Simulation summary

SrAu2Sn2 (P4/nmm)
functional: rMS-RPBEl
remark: doubtful
electronic density of states near the Fermi level (within about 0.2 eV): 0.428 states/eV per atom

B₆Co₂₁Ga₂ (Fm3̄m), P_B center, 1 in 6
functional: optPBE-vdW
remark: doubtful: it includes the strain energy of another functional's geometry
energy of substitution: -0.37 eV